formula & space group & case & theory & result & lab value \\
\hline
InGaNAs & P3m1 & - & PBEsol & unit cell dimension a 3.623 angstrom; cell length c 6.577 angstrom & - \\
w-BN & P63mc & (10-10) surface, 6.6 Å film & non-SCC DFTB+LJ (tight binding) & surface formation energy -1.95 J m-2 & - \\
zinc-blende ZnS(110) & - & t_film = 5.7 Å & rev-vdW-DF2 & calculated energy gap 2.32 eV & bulk ZnS (zincblende, F-43m): band gap 3.66 eV (300 K, direct) \\
WNbO₄(010) & Cmmm & t_film = 14.1 Å & PBEsol & mean nearest-neighbor separation 1.963 angstrom; extent of the slab's atomic coordinates along the surface normal 13.73 angstrom; shortest interatomic distance d_min 1.867 angstrom & - \\
1T-hafnium disulphide & P3̄m1 & sheet, layer count 2 & PBEsol & orientationally averaged effective hole mass (harmonic average) 0.239 m_0 & - \\
wolfram(110) & - & t_film = 20.1 Å & vdW-DF-cx & calculated energy gap 0.00 eV & bulk W (Im-3m): band gap 0 eV (a metal, no gap) \\
SrCaO2 & R-3m & As substituting for O, 1 in 14 & r²SCAN & energy of substitution 7.12 eV & - \\
TiO2 & Pnma & (010) surface, 5.5 Å film & LDA & surface formation energy 0.45 J m-2 & TiO2 (rutile, P42/mnm): mean surface energy 2.2 J/m² (surface enthalpy) \\
ordered Sn₀.₇₅Ge₀.₂₅F₂ & C2 & - & PBE & orientationally averaged effective hole mass (harmonic average) 1.451 m_0; Hill-averaged shear modulus GH 6.29 GPa; VRH Young's modulus 15.01 GPa; highest Γ-point phonon frequency of the simulation cell 474.0 1/cm; enthalpy of mixing ΔH_mix from the P41212 end members SnF₂ and GeF₂ -1.087 meV per atom; polycrystalline Poisson's ratio ν (Hill average) 0.192 & - \\
sulphur(001) & Cmmm & t_film = 7.7 Å & r²SCAN & work function 4.86 eV & S (Fddd): work function 5.4 eV \\
alpha-gold monoselenide & - & sheet, layer count 2 & PBE+D3(BJ) & cleaving energy 0.53 J m-2 & - \\
beta-InSe & P63/mmc & sheet, 3 layers & r2SCAN+D3(BJ)-ATM & ionization potential 5.79 eV & - \\